Compound, Space group, Functional, Result
LaNi2GeN, Cmcm, r2SCAN, absorption of a small sphere in water (400 to 700 nm) 23 μm²/μm³; absorption of a small sphere in water (700 to 1350 nm) 6.0 μm²/μm³
Sr2PtGe3, Pmm2, r2SCAN, mean Bader basin volume (Sr) 19.7 Å³; mean Bader basin volume (Pt) 30.3 Å³; mean Bader basin volume (Ge) 26.3 Å³
Sr2AlRuO6, R-3m, r2SCAN, mean spins with what they induce (Ru) 2.78 μB
SmSI, R-3m, r²SCAN+rVV10 shifted to the HSE06 gap, refractive index at 589 nm (across c) 2.38; refractive index at 589 nm (along c) 2.31
C11H13F3O7, P21, HSE06, calculated least direct gap 7.01 eV; calculated band gap with spin-orbit coupling 6.92 eV
La2Co5Si4, Fmmm, r2SCAN, field gradient Vzz (La) 20.5 ×10²¹ V/m²; field gradient's asymmetry (La) 0.33; quadrupole coupling size (La) 102 MHz; highest NQR line (La) 21.6 MHz; field gradient Vzz (Si) 3.27 ×10²¹ V/m²; field gradient's asymmetry (Si) 0.49
BeAcCeN3, P21/m, HSE06, calculated least direct gap 1.72 eV; calculated band gap with spin-orbit coupling 1.55 eV; calculated least direct gap with spin-orbit coupling 1.71 eV
PaPdLiTe3, P21/m, r²SCAN+rVV10, hole mass (at 3° from the normal to the bc plane) 0.21 m_e; hole mass (at 3° from c) 2.5 m_e; hole mass (along b) 2.6 m_e
TcZn2CaN4, Pmn21, r2SCAN, hole mass (along c) 1.2 m_e; hole mass (along b) 1.8 m_e; hole mass (along a) 2.7 m_e
ReSc6O12, R-3, HSE06, sizes of the largest moments within atomic spheres (Re) 0.46 μB
YCu3Te3, R-3, r2SCAN, hole mass (in the ab plane) 0.33 m_e; hole mass (along c) 0.64 m_e
ScSrAsH2, Cmcm, r2SCAN, interband ε2 (3 eV) 10; interband ε2 (5 eV) 5.4
C11H9BrN4S, Pc, r²SCAN+rVV10, mean Bader basin volume (C) 9.6 Å³; mean Bader basin volume (H) 6.1 Å³; mean Bader basin volume (N) 13.7 Å³; mean Bader basin volume (S) 25.6 Å³; mean Bader basin volume (Br) 35.7 Å³
C16H16CdN6O8, P-1, r²SCAN+rVV10, mean Bader charge (Cd) 1.40 e; mean Bader charge (C) 0.40 e; mean Bader charge (O) -0.75 e; mean Bader charge (N) -0.58 e; mean Bader charge (H) 0.10 e
TlPd6Pa, P4/mmm, r2SCAN, interband ε2 (3 eV) 17; interband ε2 (5 eV) 11
YTaB4, P6/mmm, r2SCAN, field gradient Vzz (B) 0.10 ×10²¹ V/m²; field gradient's asymmetry (B) 0.00; quadrupole coupling size (B) 0.098 MHz; highest NQR line (B) 0.049 MHz